alpha-quartz germanium(IV) oxide, (H$_\text{i}$–Hf$_\text{Ge}$) defect complex, charge +1, atom: Ge with 4 O at 1.72 to 1.83 Å, 2.3 Å from the defect by r2SCAN ΔSCF (remark: such values missed their lab check) => ΔE$_B$(Ge 2p) relative to the perfect crystal 1.13 eV, initial-state contribution to the Ge 2p core-level shift relative to the perfect crystal 1.13 eV, screening contribution to the Ge 2p binding-energy shift with respect to the pristine crystal 0.00 eV
Si$_{0.5}$Ge$_{0.5}$ biaxially strained to match the underlying Si(001) substrate, Ge atom (bonded to 1 Si at 2.41 Å and 2 Ge at 2.46 to 2.52 Å; 2.1 Å from the defect's centre; 6.2 Å into the Si0.5Ge0.5 from the interface) at a Si vacancy (charge -1; spin moment 1 μB; 4.9 Å into the Si0.5Ge0.5 from the interface) in a stack by PBEsol ΔSCF on HSE06 geometries (remark: atoms' shifts narrowly missed their lab check; one small model of the interface; the mean of any spin-split line) => Ge 2p core-level shift relative to the same atom in the defect-free structure -0.66 eV